DFT results

With LAK on r2SCAN geometries, we obtain for a Ga atom (bonded to 4 O at 1.85 to 1.92 Å) in low-density non-crystalline InGaZnO₄ (mass density 5.53 g/cm³) (defect-free, melt-quenched sample 2) (remark: such values missed their lab check; a learned potential made the glass) a gallium-71 quadrupolar coupling C_Q of -14.2 MHz.